Zn7O6S (P63), temperature: 300 | hybrid DFT (HSE06) | average lattice thermal conductivity without isotope scattering at 300 K from the Boltzmann transport equation using HSE06 20.14 W/m·K | four-phonon scattering fraction for heat-carrying phonons at 300 K (BTE, HSE06) 7.9 % | phonon mean-free-path at a normalised accumulated thermal conductivity of 0.5 at 300 K (Peierls–Boltzmann equation, HSE06) 263.9 nm